Calculated properties

r2SCAN molecular dynamics gives one impact of a neutral 25 eV Ar atom on Si(100)-(2×1), with one H on each dimer atom, after adding 5.1 HF per nm² (perpendicular impact on a slab at 0 K, lateral offsets of 1.55 Å from F lying 0.4 Å above the uppermost host atom and 1.44 Å from Si lying 0.5 Å below it, depth positive below that atom) (remark: one trajectory, not a mean) a projectile depth at 1.2 fs of -3.22 Å, a projectile depth at 7.1 fs of -2.58 Å, a projectile depth at 13 fs of -1.93 Å, a projectile depth at 19 fs of -1.30 Å, a projectile depth at 21.5 fs of -1.06 Å and a projectile depth at 25.4 fs of -0.70 Å.
r2SCAN molecular dynamics predicts that one impact of a neutral 25 eV Ar atom on GaN(0001) with 75% of a monolayer of Cl, counted per top Ga atom (normal incidence, aimed 0.1 Å from the highest Ga atom, on a line passing 1.78 Å from Cl 1.8 Å above the top and 1.85 Å from Cl 1.8 Å above the top, slab at 0 K, depth measured below the host's highest atom, negative above it) (remark: one trajectory, not a mean) has a projectile depth at 1.2 fs of -5.02 Å, a projectile depth at 7.1 fs of -4.37 Å, a projectile depth at 13 fs of -3.72 Å, a projectile depth at 19.2 fs of -3.08 Å, a projectile depth at 26.1 fs of -2.44 Å and a projectile depth at 34.1 fs of -1.83 Å.
r2SCAN molecular dynamics gives one impact of a neutral 25 eV He atom on NH2- and NH-containing a-Si3N4 in a rearranged atomic configuration (normally incident, aim offset 0.1 Å from the highest Si atom, line passing H (0.7 Å above the top) at 0.60 Å and N (at the top) at 0.66 Å, slab 0 K, depth origin at the host's highest atom, increasing downward, negative above) (remark: one trajectory, not a mean; a learned potential made the glass) a projectile depth at 10.8 fs of -0.43 Å, a projectile depth at 13.3 fs of -0.14 Å, a projectile depth at 23.3 fs of 0.04 Å, a projectile depth at 32.9 fs of -0.29 Å, a projectile depth at 44.9 fs of -0.75 Å and a projectile depth at 54.5 fs of -1.15 Å.
r2SCAN molecular dynamics gives one impact of a neutral 5 eV Cl atom on a-SiO2 (free OH areal density 1.4 nm⁻²) (incident along the normal, aimed at a point 0.1 Å from the highest Si atom, on a line that passes 1.28 Å from O at the top and 1.96 Å from H 0.1 Å above the top, slab at 0 K, depths below the host's highest atom, negative above it) (remark: one trajectory, not a mean; a learned potential made the glass) a projectile depth at 1.3 fs of -3.09 Å, a projectile depth at 13.3 fs of -2.45 Å, a projectile depth at 25.3 fs of -1.81 Å, a projectile depth at 38.8 fs of -1.20 Å, a projectile depth at 50.8 fs of -0.90 Å and a projectile depth at 77.8 fs of -1.07 Å.
r2SCAN molecular dynamics predicts that one impact of a neutral 25 eV Ar atom on initially bare W(110) after adding 14.2 O per nm² (normal incidence, aimed 0.1 Å from the highest W atom, on a line passing 1.59 Å from O 1.2 Å above the top and 1.61 Å from O 1.2 Å above the top, slab at 0 K, depth measured below the host's highest atom, negative above it) (remark: one trajectory, not a mean) has a projectile depth at 44.3 fs of -2.12 Å, a projectile depth at 54.9 fs of -2.76 Å, a projectile depth at 65.2 fs of -3.40 Å and a projectile depth at 75.4 fs of -4.04 Å.
r2SCAN molecular dynamics predicts that one impact of a neutral 50 eV Ar atom on Mo(110)-(2×1)-O, 0.5 ML O in threefold hollow sites (incident 75° off normal, on a line 1.74 Å from O 1.1 Å above the top and 1.92 Å from O 1.1 Å above the top, slab at 0 K, depth measured down from the highest host atom, negative above it) (remark: one trajectory, not a mean) has a projectile depth at 0.8 fs of -4.15 Å, a projectile depth at 5 fs of -3.98 Å, a projectile depth at 9.2 fs of -3.81 Å, a projectile depth at 13.4 fs of -3.64 Å, a projectile depth at 17.6 fs of -3.48 Å and a projectile depth at 21.8 fs of -3.32 Å.
r2SCAN molecular dynamics predicts that one impact of a neutral 50 eV Ar atom on fluorinated monoclinic HfO2(-111), with 18.3 F per nm² (incident at 75° from the normal, on a line that passes 1.62 Å from F 0.6 Å above the top and 1.93 Å from F 1.8 Å above the top, slab at 0 K, depths below the host's highest atom, negative above it) (remark: one trajectory, not a mean) has a projectile depth at 25.9 fs of -2.94 Å, a projectile depth at 30.1 fs of -2.78 Å, a projectile depth at 51.8 fs of -2.31 Å, a projectile depth at 70.3 fs of -2.38 Å, a projectile depth at 88.8 fs of -3.13 Å and a projectile depth at 113 fs of -4.34 Å.
r2SCAN molecular dynamics predicts that one impact of a neutral 25 eV Ne atom on MoS2 monolayer (0° off-normal, 0 K slab, initial line of flight 1.44 and 1.89 Å from two S atoms of the top layer, depth z positive into the slab from the outermost host atom) (remark: one trajectory, not a mean) has a projectile depth at 0.8 fs of -2.92 Å, a projectile depth at 5 fs of -2.27 Å, a projectile depth at 9.3 fs of -1.62 Å, a projectile depth at 13.7 fs of -0.98 Å, a projectile depth at 16.6 fs of -0.59 Å and a projectile depth at 18.7 fs of -0.34 Å.